First-principles data

BiTlHg in P3m1, trigonal, wavelength: 800, thickness: 10 / DFT-PBEsol / C* 6 / solar absorptivity of a planar surface 24 % / light transmittance τv of a layer of thickness 10 nm under daylight illumination 15 % / spectral bandwidth of optical hyperbolicity 0.00 eV / ΔR between polarizations at 800 nm 5 points
RbSnCl2F in Cmcm / r2SCAN+rVV10 / E_form -1.97 eV atom⁻¹
HfNa2F6 in P-31m, trigonal / DFT-r2SCAN / D_calc 4.56 g cm⁻³ / formation energy with respect to competing phases 11 meV per atom / cohesive energy Ec 5.18 eV atom⁻¹
Hf3Ba4PoO12 in P4/mbm, tetragonal / a calculation of effective masses (r2SCAN on HSE06's structure, without spin-orbit coupling) / r2SCAN-calculated average mh* 0.24 m₀ / electron effective mass for density of states calculations 1.35 m₀ / effective electron mass mn* in the direction of lowest mass 0.36 m₀ / effective electron mass mn* in the direction of largest mass 12.5 m₀ / interband spacing to the next-higher band at the electron band edge 0.02 eV / hole density-of-states effective mass 0.45 m₀
Tl2BaS2 in R-3m / r2SCAN+rVV10, averaged at 300 K / direction-averaged hole mass 0.43 m₀
TaCuLi2S4 in P-42m, tetragonal / DFT-HSE06 / calculated Eg 3.36 eV
ZnSeO3 in Pnma, orthorhombic / DFT-r2SCAN / D_calc 5.57 g cm⁻³ / formation energy with respect to competing phases 44 meV per atom / cohesive energy Ec 3.65 eV atom⁻¹ [observed: ZnSeO3 (α): density = 3.94 g/cm³]
antiperovskite InSc3B / DFT-r2SCAN / minimum directional plasma frequency 2.81 eV / maximum plasma frequency over all directions 2.81 eV / rms electron velocity at the Fermi level 2.70 10⁵ m/s / bulk resistivity times mean free path, ρ0λ 18.7 10⁻¹⁶ Ω m² / product of bulk resistivity and mean free path along the most favourable axis 18.7 10⁻¹⁶ Ω m² / (ρλ)_max (worst axis) 18.7 10⁻¹⁶ Ω m²
AlMg2LiS4 in I-4, tetragonal / DFT-r2SCAN / E_form -1.56 eV atom⁻¹
RbScTe2 in R-3m / DFT-r2SCAN / D_calc 4.67 g cm⁻³ / formation energy with respect to competing phases -42 meV per atom / cohesive energy Ec 3.80 eV atom⁻¹
KMgHg2P in P4/nmm / r2SCAN+rVV10 / solar absorptivity of a planar surface 54 % / quasi-static Q_LSPR (−ε1/ε2) at 633 nm 0.00 / reflectivity R(λ = 633 nm) 47 % / light transmittance τv of a layer of thickness 10 nm under daylight illumination 39 % / ΔR between polarizations at 633 nm 6 points
Ta2Cd2Mg2O9 in P-3c1, trigonal / DFT-r2SCAN / net magnetic moment μ 0.00 μB/atom
ScCsSe2 in R-3m, rhombohedral / DFT-r2SCAN / optical permittivity ε_opt 5.95
RhOs in P-6m2, hexagonal / DFT-r2SCAN / D_calc 17.59 g cm⁻³ / formation energy with respect to competing phases 64 meV per atom / cohesive energy Ec 6.72 eV atom⁻¹ / electronic DOS g(EF) 0.87 per eV per atom
IrBe2Zn in Fm-3m, element: Zn / a learned potential, harmonic, on a structure that the potential relaxed and DFT didn't / lowest zone-center optical phonon frequency (MLIP, imaginary shown as negative) 160 cm⁻¹ / ML-potential frequency of the top Gamma-point phonon excluding the LO shift 436 cm⁻¹ / minimum phonon frequency over cell-doubling q-points with a machine-learned interatomic potential (negative values denote imaginary frequencies) 59 cm⁻¹ / most negative phonon frequency (MLIP, 0 if no imaginary modes) 0 cm⁻¹ / maximum phonon frequency (machine-learning potential) 474 cm⁻¹ / average phonon frequency from a machine-learning interatomic potential 271 cm⁻¹
CaLi2Ge2 in R-3m, rhombohedral / r2SCAN+rVV10 / E_form -0.53 eV atom⁻¹